N2 Ta1 V1 (space group P4/mmm) by optB88-vdW -> enthalpy of formation -1.14 eV/atom
Cl1 N1 Pb2 (space group P-4m2) by PET-OMat-S (machine-learned potential) -> enthalpy of formation -0.02 eV/atom
Mo2 S2 Se1 Te1 (space group P3m1) by LAK (remark: doubtful: it includes the strain energy of another functional's geometry) -> enthalpy of formation -0.60 eV/atom
Pb3 Si3 Sn2 (space group Pm) by GGA-PBE (remark: doubtful: it relaxed to a cell whose proportions differ from the given one's by over 8%) -> enthalpy of formation 0.30 eV/atom
O8 Sn1 Zr3 (space group Pm-3m) by GGA-PBEsol -> enthalpy of formation -2.98 eV/atom
Ga2 Pd2 Sr1 (space group I4/mmm) by MACE-MPA-0 (machine-learned potential) -> enthalpy of formation -0.73 eV/atom
Ge1 O4 Si1 (space group P21) by GGA-PBEsol -> enthalpy of formation -2.23 eV/atom
Hf2 S3 Se3 Ta1 (space group P3m1) by PBE+D3(BJ) -> enthalpy of formation -1.31 eV/atom
BiSbS3 (space group Cm) by r2SCAN+D3(BJ) (remark: doubtful: it includes the strain energy of another functional's geometry) -> enthalpy of formation -0.38 eV/atom
ZnSnSeTe (space group P-6m2) by PET-MAD-S 1.6 (machine-learned potential) (remark: doubtful: it includes the strain energy of another functional's geometry) -> enthalpy of formation -0.27 eV/atom
Mo1 Se3 Te1 W1 (space group P3m1) by SCAN (remark: doubtful: it includes the strain energy of another functional's geometry) -> enthalpy of formation -0.45 eV/atom
IrNi3 (space group R-3m) by SevenNet-0 (machine-learned potential) -> enthalpy of formation 0.08 eV/atom
Ru4 Si1 Sn3 (space group R3) by GGA-PBE (remark: doubtful: it includes the strain energy of another functional's geometry) -> enthalpy of formation -0.01 eV/atom
Mo1 Te8 W3 (space group Pmm2) by PBE+D3(BJ) -> enthalpy of formation -0.12 eV/atom
S2 Se1 Zn3 (space group P3m1), P3m1 configuration, 33% heteroatomic pairs by WC -> enthalpy of formation -0.73 eV/atom
B1 In3 N4 (space group Pm) by SevenNet-0 (machine-learned potential) -> enthalpy of formation 0.06 eV/atom
Fe3 Ni4 Pt1 (space group P4/mmm) by MACE-MPA-0 (machine-learned potential) -> enthalpy of formation -0.10 eV/atom
Cd1 Pb3 S2 Te2 (space group P4/mmm) by PET-MAD-S 1.6 (machine-learned potential) -> enthalpy of formation -0.51 eV/atom
Li2 Mn1 O6 Se1 (space group Pnn2) by PBE+U -> enthalpy of formation -1.73 eV/atom
Nb1 S8 Ti1 V2 (space group Pm) by PW91 (remark: doubtful: it includes the strain energy of another functional's geometry) -> enthalpy of formation -0.82 eV/atom
AlBNAs (space group P-6m2) by PBE+D3 -> enthalpy of formation -0.19 eV/atom
Nb1 Sb2 Ta1 (space group Cm) by GGA-PBEsol -> enthalpy of formation -0.11 eV/atom
Ag4 Cu3 In3 (space group Amm2) by r2SCAN+D4 (remark: doubtful: it includes the strain energy of another functional's geometry) -> enthalpy of formation 0.11 eV/atom
Lu1 O6 Sc1 Y2 (space group P3m1) by GGA-PBE -> enthalpy of formation -3.51 eV/atom